{"compound": "spinel CoNi2O4", "space_group": "Fd-3m, no. 227", "method": "PBE+U", "net magnetization [Bohr magnetons per atom]": 0.14}
{"compound": "Eu4SnSb2", "space_group": "I-42d, no. 122", "method": "PBE+U", "net magnetization [Bohr magnetons per atom]": 0.00}
{"compound": "BiRh2CrO6", "space_group": "R3, no. 146", "method": "DFT-r2SCAN", "net magnetization [Bohr magnetons per atom]": 0.30}
{"compound": "V3MnP4O16", "space_group": "Pm, no. 6", "method": "DFT-r2SCAN", "net magnetization [Bohr magnetons per atom]": 0.42}
{"compound": "NiZnMn4O8", "space_group": "C2/m, no. 12", "method": "DFT-r2SCAN", "net magnetization [Bohr magnetons per atom]": 0.14}
{"compound": "Pd2CoAl", "space_group": "P3m1", "system": "at 2.5 GPa", "method": "DFT (LDA)", "net magnetization [Bohr magnetons per atom]": 0.30}
{"compound": "Sr2RuSnO6", "space_group": "I4/m, no. 87", "system": "+1.6% biaxial strain in the (001) plane", "method": "DFT-PBE", "net magnetization [Bohr magnetons per atom]": 0.20}
{"compound": "LaYFe2O6", "space_group": "P4/mmm, no. 123", "method": "DFT-HSE06", "net magnetization [Bohr magnetons per atom]": 1.00}
{"compound": "Sr2ZrRuO6", "space_group": "C2/m, no. 12", "method": "DFT-PBE", "net magnetization [Bohr magnetons per atom]": 0.20}
{"compound": "NiAs2O6", "space_group": "P-31m, no. 162", "method": "DFT-HSE06", "net magnetization [Bohr magnetons per atom]": 0.22}
{"compound": "PbNdZnTaO6", "space_group": "F-43m, no. 216", "system": "at 20 GPa", "method": "DFT-PBE", "net magnetization [Bohr magnetons per atom]": 0.30}
{"compound": "Y3NiAlS7", "space_group": "P63", "system": "spins ferromagnetic", "method": "DFT-r2SCAN", "net magnetization [Bohr magnetons per atom]": 0.17}
{"compound": "Mn2NiHgAl4", "space_group": "Pmmm", "system": "on the lattice of Mn2NiZnAl4", "method": "DFT-PBE", "net magnetization [Bohr magnetons per atom]": 0.48}
{"compound": "Co4Mn3Ge6", "space_group": "Cmm2, no. 35", "method": "DFT-PBE", "net magnetization [Bohr magnetons per atom]": 0.00}
{"compound": "MnVO4", "space_group": "Cmmm, no. 65", "method": "DFT-PBEsol", "net magnetization [Bohr magnetons per atom]": 0.53}
{"compound": "Mo2Co3Si", "space_group": "P63/mmc", "method": "DFT-PBE", "net magnetization [Bohr magnetons per atom]": 0.00}